Computed values

cubic RuZnGaAl [F-43m, No. 216] by r2SCAN → mean atomic volume 14 Å^3/atom